Computed values

When Mg4GeSi (No. 166) is calculated with r²SCAN, the formation enthalpy is -0.28 eV atom⁻¹.

When BiTlO3 (No. 161) is calculated with derived from a search for surface states (r²SCAN) (remark: may differ on a face or cut of like energy; a learned potential puts a cut that couldn't be used 0.19 J/m² lower), the fraction of the bulk semilocal band gap retained at the surface is 90 %.

We ran r²SCAN on the (041) facet of Ga3Ca3Si2 (No. 63) and found that its surface energy per unit area is 0.67 J m⁻².

We ran r²SCAN+rVV10 on CdCu2SiTe2Se2 (No. 5) and found that its K0 is 63 GPa.

We ran HSE06 with spin-orbit coupling on Tl2KBS3 (No. 11) and found that its calculated energy gap is 1.67 eV.

When the (001) facet of Al6Co5 (No. 71) is calculated with r²SCAN, the surface energy per unit area is 2.21 J m⁻².

When the (10-11) facet of AlB2-type scandium diboride (No. 191) is calculated with r²SCAN, the work function φ is 3.74 eV. Experiment gives ScB2 (P6/mmm) a work function of 2.9 eV (Richardson constant 4.6 A/cm2K2).

When C3O2S2F4 (No. 14) is calculated with r²SCAN+rVV10, the V/N is 14.6 Å^3/atom.

We ran r²SCAN+rVV10 on Pb3Bi2Te2Se4 (R-3m) and found that its K0 is 38 GPa.

When KZn(HPO4)(H2PO4)·H2O (No. 2) is calculated with HSE, the calculated min. direct gap is 6.58 eV.

We ran r²SCAN on the (111) facet of Ga4Rh2Sc5 (No. 55) and found that its surface energy per unit area is 1.53 J m⁻².

We ran r²SCAN on the (01-1) facet of CsAs2Te4 (No. 1) and found that its surface energy per unit area is 0.12 J m⁻².

We ran r²SCAN+rVV10 on the (01-11) facet of Ho2O2Se (No. 164) and found that its surface energy per unit area is 0.93 J m⁻².

When TlSbSeS (No. 2) is calculated with r²SCAN+rVV10, the G-modulus is 12 GPa and the elastic modulus is 31 GPa.

We ran r²SCAN on the (113) facet of RhMg2Ce (No. 63) and found that its work function φ is 2.98 eV.

We ran r²SCAN on the V_In^× defect in InAgK (No. 11) (indium chemical potential at its upper limit) and found that its formation energy E_f is 1.02 eV.

When columbite-type magnesium metavanadate is calculated with r²SCAN, the magnetization M is 0.00 μB/atom.

When In31SbN32 (No. 221) is calculated with r²SCANh, the magnetization M is 0.00 μB/atom.

We ran r²SCAN on SrSnO3 (P63/mmc) and found that its K0 is 116 GPa.

When the (100) facet of PtLa3I3 (No. 214) is calculated with r²SCAN+rVV10, the surface energy per unit area is 0.54 J m⁻².

When Ga8In7TiSb16 (No. 121) is calculated with r²SCAN+rVV10, the G-modulus is 25 GPa and the elastic modulus is 64 GPa.

We ran r²SCAN+D4 on monoclinic NbTe2 (C2/m) and found that its ρ_calc is 7.15 g/cm^3, its ΔE vs. competing phases is -51 meV atom⁻¹ and its density of states at the Fermi level is 0.37 per eV per atom. Measurements on NbTe2 (C2/m) find a density of 7.6 g/cm³.

We ran a search for hops corrected in HSE06 (with a learned potential, which alone relaxed some or all structures) on ideal β-cristobalite silicon dioxide and found that its lowest barrier to long-range interstitial Cu migration with the HSE06 hybrid functional is 0.489 eV.

We ran r²SCAN on WFe2 (P63/mmc) and found that its formation enthalpy is 0.13 eV atom⁻¹.